| Formula | System | Theory | Remark | Result |
|---|---|---|---|---|
| CdZnTe2(110) contacted by V3Rh | - | DFT-r2SCAN | - | interface energy 1.56 J/m² |
| In0.5625Ga0.4375P/GaAs on GaAs(110) | - | HSE06 + SOC | - | electron barrier from the first layer into the second -0.121 eV; hole barrier from the first layer into the second -0.425 eV; calculated first layer's gap 1.851 eV; calculated second layer's gap 1.304 eV |
| Rh(111) on Ni2B(112) (CuAl2 structure) | - | r2SCAN+rVV10 | - | work of separation 4.57 J/m²; work of adhesion (at most twice the metal's surface energy) 4.57 J/m²; contact angle 45 degrees; spacing 1.74 Å |
| crystalline Nb3Cr/a-HfO2 | - | DFT-r2SCAN | a learned potential made the glass; this method failed its lab check | effective work function 3.773 eV |
| 1L-Cu2WS4/1L-InSe | - | r2SCAN+rVV10 with HSE06 band edges | - | electron barrier from the lower sheet into the upper 0.220 eV |
| TaAs2(20-1) [C2/m]/BeO(10-10) [P6_3mc] junction | - | r2SCAN+rVV10 | - | shortest distance across 2.47 Å; interface dipole 0.30 eV |
| interstitial O at the Si0.75Ge0.25/Si(001) interface | 2D concentration of 0.84×10¹⁴ atoms per cm² | DFT-r2SCAN | the alloy is an ordered stand-in; a nearly equal site gives another shift | segregation energy (from the interior of Si) -0.04 eV; segregation energy (from the interior of Si0.75Ge0.25) 0.02 eV; shift of the band offsets (Si0.75Ge0.25 less Si) 0.02 eV |
| MgO2H2(0001) [P-3m1]/MnSe(100) [Fm-3m] junction | - | r2SCAN+rVV10 | - | work of separation 0.31 J/m²; shortest distance across 2.66 Å; interface dipole -0.34 eV |